First-principles data

harmonic phonons (r2SCAN, with PBE+U+D3's Born charges) run on Cr1 F3 Tl1 in I4/mcm finished: lowest optical phonon at Γ (negative if imaginary) by r2SCAN = 45 cm⁻¹, highest phonon at Γ without the LO shift by r2SCAN = 510 cm⁻¹, lowest phonon among the waves that double the cell (negative if imaginary) by r2SCAN = 30 cm⁻¹, most imaginary phonon (negative, or 0 if there is none) by r2SCAN = 0 cm⁻¹, top of the phonon spectrum by r2SCAN = 567 cm⁻¹, mean phonon frequency by r2SCAN = 191 cm⁻¹
r2SCAN+rVV10, harmonic run on phosphorus triiodide in P213 finished: lowest optical phonon at Γ (negative if imaginary) by r2SCAN = 24 cm⁻¹, highest phonon at Γ without the LO shift by r2SCAN = 311 cm⁻¹, lowest phonon among the waves that double the cell (negative if imaginary) by r2SCAN = 15 cm⁻¹, most imaginary phonon (negative, or 0 if there is none) by r2SCAN = 0 cm⁻¹, top of the phonon spectrum by r2SCAN = 320 cm⁻¹, mean phonon frequency by r2SCAN = 117 cm⁻¹
r2SCAN, harmonic run on F6 Ga1 Li1 Rb2 in Fm-3m finished: lowest optical phonon at Γ (negative if imaginary) by r2SCAN = 111 cm⁻¹, highest phonon at Γ without the LO shift by r2SCAN = 508 cm⁻¹, lowest phonon among the waves that double the cell (negative if imaginary) by r2SCAN = 58 cm⁻¹, most imaginary phonon (negative, or 0 if there is none) by r2SCAN = 0 cm⁻¹, top of the phonon spectrum by r2SCAN = 508 cm⁻¹, mean phonon frequency by r2SCAN = 235 cm⁻¹
r2SCAN, harmonic run on Al1 Pt1 Sc1 in P-62m finished: lowest optical phonon at Γ (negative if imaginary) by r2SCAN = 81 cm⁻¹, highest phonon at Γ without the LO shift by r2SCAN = 359 cm⁻¹, lowest phonon among the waves that double the cell (negative if imaginary) by r2SCAN = 43 cm⁻¹, most imaginary phonon (negative, or 0 if there is none) by r2SCAN = 0 cm⁻¹, top of the phonon spectrum by r2SCAN = 359 cm⁻¹, mean phonon frequency by r2SCAN = 184 cm⁻¹